LaRhAsF in P4/nmm, tetragonal by PBEsol => cell volume per atom 17.3 Å3/atom